{"formula": "sulfur at the symmetric [-111] tilt boundary Σ7 (321) of fcc iridium", "case": "1.21 solute atoms per nm²", "xc": "r2SCAN", "remark": "this method missed its lab check", "segregation energy from its most stable site in bulk Ir (negative if bound) (most stable site) [eV]": -2.04}